First-principles data

## orthorhombic FePd2Se2 (Ibam, no. 72), Pd(3d) photoemission peak, reference: palladium, in space group 225
r²SCAN results
binding energy EB (EF = 0): 335.66 eV
core-electron binding energy shift (ΔCEBE): 0.58 eV
initial-state shift: 0.14 eV
final-state contribution to the CLS: 0.43 eV